SrAgZn2In (1 0 0) (space group Imm2, No. 44), 8.6 Å film by HSE06 → calculated band gap E_g 0.0 eV
Sb2Se3, Bi_Se (site 1 of 2) in a sheet, 1 in 18 by PBEsol → ΔE_sub 1.3 eV
Y3Ru2In (space group P4/mmm) by PET-OMat-S (machine-learned potential) → bulk modulus K 83 GPa
V3SiC (0 0 1) (space group Pnma, No. 62), 11.1 Å film by PBEsol → density of states within about 0.2 eV of the Fermi energy 0.818 states/eV per atom
Ca5GaGe2 (space group I4/mcm, No. 140), Ge_Ga^{0}, 32-atom cell by HSE06 (remark: doubtful: the average over energy may be far from the value at the Fermi level itself, and can even change the other way) → density of states within about 0.4 eV of the Fermi energy 0.438 states/eV per atom
Cd5Zn3S7Se (space group P3m1, No. 156), Va_S^{0} (site 6 of 7), 48-atom cell by r2SCAN+D4 → calculated widest gap in the density of states around E_F 1.193 eV, calculated E_LUMO − E_HOMO 1.193 eV
Ti3C2N (space group C2/m, No. 12), Zr_Ti (site 2 of 2), 1 in 15 by PBEsol → density of states within about 0.4 eV of the Fermi energy 0.263 states/eV per atom
Sr2MgIr3Sb4 (space group P-4m2, No. 115), Sb_Ir^{0} (4-fold site), 30-atom cell by PBEsol → density of states within about 0.4 eV of the Fermi energy 0.394 states/eV per atom